DFT results

- Si5C3 (space group P-43m): PBEsol (remark: doubtful) polycrystalline shear wave velocity 6.502 km s⁻¹, Debye temperature from elastic constants 921.1 K
- scandium indium oxide (ScInO₃) (space group R3c): r²SCAN polycrystalline shear wave velocity 3.673 km s⁻¹, Debye temperature from elastic constants 531.3 K
- Mg-In-Al compound MgInAl₁₀ (space group C2/m): MACE-MPA-0 (machine-learned potential) polycrystalline shear wave velocity 2.576 km s⁻¹, Debye temperature from elastic constants 331.6 K
- ordered Mg₀.₂₅Zn₀.₇₅Se (space group P4̄3m): PET-MAD-S 1.6 (machine-learned potential) polycrystalline shear wave velocity 2.345 km s⁻¹, Debye temperature from elastic constants 272.1 K
- Ag-Pt-Au compound AgPt₃Au₂ (space group C2): EAM (force field) polycrystalline shear wave velocity 1.510 km s⁻¹, Debye temperature from elastic constants 203.7 K
- ordered YSc₀.₅AlIn₀.₅N₃ (space group C2/m): PET-OMat-S (machine-learned potential) polycrystalline shear wave velocity 4.324 km s⁻¹, Debye temperature from elastic constants 619.6 K
- Ca2PtZn (space group Amm2): PBE polycrystalline shear wave velocity 1.910 km s⁻¹, Debye temperature from elastic constants 217.7 K
- Ge1 N4 O2 Si2 Zr1 (space group P1): SevenNet-0 (machine-learned potential) polycrystalline shear wave velocity 3.425 km s⁻¹, Debye temperature from elastic constants 473.2 K
- Ga4SbAs3 (space group P-43m): PET-OMat-S (machine-learned potential) polycrystalline shear wave velocity 2.624 km s⁻¹, Debye temperature from elastic constants 294.6 K
- ordered Sn₀.₂₅Si₀.₂₅Ge₀.₅O₂ (space group Imm2): rigid-ion Morse (force field) polycrystalline shear wave velocity 3.550 km s⁻¹, Debye temperature from elastic constants 557.4 K
- scandium gallium oxide (ScGa₃O₆) (space group R3): MACE-MPA-0 (machine-learned potential) polycrystalline shear wave velocity 3.582 km s⁻¹, Debye temperature from elastic constants 538.0 K
- ordered LiGaTe₁.₅Se₀.₅ (space group Fmm2): PET-OMat-S (machine-learned potential) polycrystalline shear wave velocity 1.846 km s⁻¹, Debye temperature from elastic constants 200.4 K
- InGa3P2As2 (space group Fmm2): GFN1-xTB (tight binding) polycrystalline shear wave velocity 2.588 km s⁻¹, Debye temperature from elastic constants 299.9 K
- In4PAs3 (space group Pm): r²SCAN polycrystalline shear wave velocity 2.360 km s⁻¹, Debye temperature from elastic constants 258.7 K
- ordered Al₀.₂₅In₀.₇₅P₀.₂₅As₀.₇₅ (space group Amm2): SevenNet-l3i5 (machine-learned potential) polycrystalline shear wave velocity 2.397 km s⁻¹, Debye temperature from elastic constants 264.5 K
- Li-Zn compound Li₅Zn (space group P6̄2m): PBE polycrystalline shear wave velocity 2.339 km s⁻¹, Debye temperature from elastic constants 300.6 K
- Fe-Pt-Ni-Pd compound Fe₂Pt₂NiPd (space group P1): EAM (force field) polycrystalline shear wave velocity 1.943 km s⁻¹, Debye temperature from elastic constants 278.5 K
- ordered Cs₀.₅Rb₀.₅Na₂BO₃ (space group Pmm2): PBE polycrystalline shear wave velocity 2.443 km s⁻¹, Debye temperature from elastic constants 332.1 K
- W-Ta-Mo compound W₄TaMo₃ (space group Pm): PET-OMat-S (machine-learned potential) polycrystalline shear wave velocity 2.452 km s⁻¹, Debye temperature from elastic constants 321.9 K
- InB2AlP4 (space group Amm2): PET-MAD-S 1.6 (machine-learned potential) polycrystalline shear wave velocity 4.349 km s⁻¹, Debye temperature from elastic constants 560.5 K
- Ta5Sb2As2 (space group C2/m): PET-OMAD-S (machine-learned potential) polycrystalline shear wave velocity 2.359 km s⁻¹, Debye temperature from elastic constants 291.7 K
- Mn-Fe-Co-Ni compound Mn₂FeCo₂Ni₇ (space group Pm): MEAM (force field) polycrystalline shear wave velocity 3.018 km s⁻¹, Debye temperature from elastic constants 448.6 K
- Nb2AsN (space group Pc): PET-MAD-S 1.6 (machine-learned potential) polycrystalline shear wave velocity 3.357 km s⁻¹, Debye temperature from elastic constants 446.6 K
- Pb6TeSe2S3 (space group C2/m): PET-OMAD-S (machine-learned potential) polycrystalline shear wave velocity 1.608 km s⁻¹, Debye temperature from elastic constants 176.7 K
- ordered GaAs₀.₂₅P₀.₇₅ (space group P4̄3m): PBEsol polycrystalline shear wave velocity 3.362 km s⁻¹, Debye temperature from elastic constants 404.4 K
- ordered Sn₀.₇₅Si₀.₂₅O₂ (space group Immm): rigid-ion Morse (force field) polycrystalline shear wave velocity 4.227 km s⁻¹, Debye temperature from elastic constants 629.7 K
- Ge1 Nb1 O8 Sc1 Si1 (space group I4̄m2): LDA polycrystalline shear wave velocity 4.468 km s⁻¹, Debye temperature from elastic constants 678.2 K
- ordered ZnSi₀.₂₅Ge₀.₇₅N₂ (space group P1): MACE-MPA-0 (machine-learned potential) polycrystalline shear wave velocity 4.181 km s⁻¹, Debye temperature from elastic constants 612.7 K
- ordered TiSi₀.₅Ge₀.₅ (space group C2/m): LDA polycrystalline shear wave velocity 3.331 km s⁻¹, Debye temperature from elastic constants 454.3 K
- ordered Hg₀.₇₅Zn₀.₂₅Se₀.₂₅S₀.₂₅Te₀.₅ (space group Cm): PBEsol polycrystalline shear wave velocity 1.467 km s⁻¹, Debye temperature from elastic constants 160.3 K
- Ca-Ag compound CaAg₃ (space group Pm3̄m): PET-OMat-S (machine-learned potential) polycrystalline shear wave velocity 1.097 km s⁻¹, Debye temperature from elastic constants 133.7 K
- Na2 S1 Se2 (space group Cmc2₁): PET-OMat-S+D3(BJ) (machine-learned potential) polycrystalline shear wave velocity 1.934 km s⁻¹, Debye temperature from elastic constants 226.8 K